According to r2SCAN, rhombohedral Y4Mg3Al [R-3m, #166] (remark: metallic, and in good metals electrons carry most of the heat) has a bulk-to-shear modulus ratio of 1.53, a speed of longitudinal sound waves of 5.10 km s⁻¹, a shear-wave speed c_s of 3.02 km s⁻¹, a Debye velocity of 3.34 km s⁻¹, a characteristic Debye temperature Θ of 334 K and an amorphous limit of the lattice thermal conductivity of 0.70 W m⁻¹ K⁻¹.
According to r2SCAN, Gd2Si2O7 [Pnma] has a bulk-to-shear modulus ratio of 1.90, a speed of longitudinal sound waves of 6.00 km s⁻¹, a shear-wave speed c_s of 3.33 km s⁻¹, a Debye velocity of 3.71 km s⁻¹, a characteristic Debye temperature Θ of 467 K and an amorphous limit of the lattice thermal conductivity of 1.3 W m⁻¹ K⁻¹.
At the r2SCAN level, cubic Sr11In7 [Fm-3m, #225] (remark: metallic, and in good metals electrons carry most of the heat) shows a bulk-to-shear modulus ratio of 1.54, a speed of longitudinal sound waves of 3.40 km s⁻¹, a shear-wave speed c_s of 2.00 km s⁻¹, a Debye velocity of 2.22 km s⁻¹, a characteristic Debye temperature Θ of 194 K and an amorphous limit of the lattice thermal conductivity of 0.36 W m⁻¹ K⁻¹.
According to r2SCAN, L21 Co2HfGa (remark: metallic, and in good metals electrons carry most of the heat) has a bulk-to-shear modulus ratio of 1.73, a speed of longitudinal sound waves of 5.11 km s⁻¹, a shear-wave speed c_s of 2.92 km s⁻¹, a Debye velocity of 3.25 km s⁻¹, a characteristic Debye temperature Θ of 405 K and an amorphous limit of the lattice thermal conductivity of 1.1 W m⁻¹ K⁻¹.
According to r2SCAN, tetragonal Mg2PdSn2 [I41/amd, #141] (remark: metallic, and in good metals electrons carry most of the heat) has a bulk-to-shear modulus ratio of 2.83, a speed of longitudinal sound waves of 4.15 km s⁻¹, a shear-wave speed c_s of 2.04 km s⁻¹, a Debye velocity of 2.29 km s⁻¹, a characteristic Debye temperature Θ of 245 K and an amorphous limit of the lattice thermal conductivity of 0.59 W m⁻¹ K⁻¹.
According to r2SCAN, trigonal ScMg2Au3 [P-3m1, #164] (remark: metallic, and in good metals electrons carry most of the heat) has a bulk-to-shear modulus ratio of 2.82, a speed of longitudinal sound waves of 3.75 km s⁻¹, a shear-wave speed c_s of 1.84 km s⁻¹, a Debye velocity of 2.06 km s⁻¹, a characteristic Debye temperature Θ of 234 K and an amorphous limit of the lattice thermal conductivity of 0.60 W m⁻¹ K⁻¹.
At the r2SCAN level, monoclinic Ba8Pd3Pt2 [C2/m, #12] (remark: metallic, and in good metals electrons carry most of the heat) shows a bulk-to-shear modulus ratio of 2.18, a speed of longitudinal sound waves of 2.36 km s⁻¹, a shear-wave speed c_s of 1.26 km s⁻¹, a Debye velocity of 1.41 km s⁻¹, a characteristic Debye temperature Θ of 121 K and an amorphous limit of the lattice thermal conductivity of 0.23 W m⁻¹ K⁻¹.
At the r2SCAN level, tetragonal Ag2MnGaS4 [I-4, #82] (remark: metallic, and in good metals electrons carry most of the heat) shows a bulk-to-shear modulus ratio of 4.74, a speed of longitudinal sound waves of 4.32 km s⁻¹, a shear-wave speed c_s of 1.75 km s⁻¹, a Debye velocity of 1.98 km s⁻¹, a characteristic Debye temperature Θ of 212 K and an amorphous limit of the lattice thermal conductivity of 0.56 W m⁻¹ K⁻¹.
At the r2SCAN level, cubic YOF [F-43m, #216] shows a bulk-to-shear modulus ratio of 2.10, a speed of longitudinal sound waves of 6.94 km s⁻¹, a shear-wave speed c_s of 3.74 km s⁻¹, a Debye velocity of 4.18 km s⁻¹, a characteristic Debye temperature Θ of 529 K and an amorphous limit of the lattice thermal conductivity of 1.5 W m⁻¹ K⁻¹.
According to r2SCAN, EuFe2As2 [I4/mmm] (remark: metallic, and in good metals electrons carry most of the heat) has a bulk-to-shear modulus ratio of 1.83, a speed of longitudinal sound waves of 3.86 km s⁻¹, a shear-wave speed c_s of 2.17 km s⁻¹, a Debye velocity of 2.41 km s⁻¹, a characteristic Debye temperature Θ of 269 K and an amorphous limit of the lattice thermal conductivity of 0.64 W m⁻¹ K⁻¹.
At the r²SCAN+rVV10 level, Ag3BiTe3 [R-3] shows a bulk-to-shear modulus ratio of 2.58, a speed of longitudinal sound waves of 2.74 km s⁻¹, a shear-wave speed c_s of 1.39 km s⁻¹, a Debye velocity of 1.55 km s⁻¹, a characteristic Debye temperature Θ of 153 K and an amorphous limit of the lattice thermal conductivity of 0.33 W m⁻¹ K⁻¹.
According to r2SCAN, AgMnSe2 [R3m] (remark: metallic, and in good metals electrons carry most of the heat) has a bulk-to-shear modulus ratio of 5.22, a speed of longitudinal sound waves of 3.60 km s⁻¹, a shear-wave speed c_s of 1.41 km s⁻¹, a Debye velocity of 1.59 km s⁻¹, a characteristic Debye temperature Θ of 170 K and an amorphous limit of the lattice thermal conductivity of 0.46 W m⁻¹ K⁻¹.